| Formula | Case | Theory | Remark | Result |
|---|---|---|---|---|
| bare rutile TiO2(110) | Cl atom (in Cl3Ti; bonded to Ti) of the adsorbed product of the step TiCl4 → TiCl3* + Cl*, coverage 0.87 per nm² | r2SCAN+rVV10 | the product may have lower forms | Cl–Ti bond length 2.18 Å; height z (z = 0 at the top heavy atom of the adsorbate-free surface) 2.9 Å |
| C-type (bixbyite) In$_2$O$_3$(111) without adsorbates | Cl atom (in Cl3Ti; bonded to Ti, and to In of the surface) of reacted TiCl4 (split into Cl3Ti (on In and O) and Cl (on In)), areal coverage of 0.56 per square nanometer | r2SCAN+rVV10 | other products may be lower | Cl–Ti bond length 2.52 Å; distance from adsorbate Cl to the bonded surface In atom 2.57 Å; height z (z = 0 at the top heavy atom of the adsorbate-free surface) 1.4 Å |